[r²SCAN on HSE06 geometries] Si, interstitial Fe next to substitutional Ge (Fe_i–Ge_Si), charge +1, spin 3/2, about Cs symmetry, nucleus: Si with 4 Si at 2.36 to 2.42 Å and 1 Fe at 2.71 Å, 2.71 Å from the atom with the most spin, mean of 2 alike: Voronoi atomic spin population ρ = 0.016 electrons